cubic Cl6Cs2GaNa (Fm-3m) was studied in PET-OMAD-S (machine-learned potential), where its enthalpy of formation equals -1.69 eV atom⁻¹.
Within DFT-r2SCAN, rhombohedral AlGa2Pt2Zn2 (R-3m) is found to have a density of 10.56 g/cc, a mean nearest-neighbour distance of 2.545 angstrom, a cell parameter a of 4.316 angstrom, a cell parameter along the c axis of 20.10 angstrom and an average Al-site bond length (14 nearest neighbors) of 2.834 angstrom.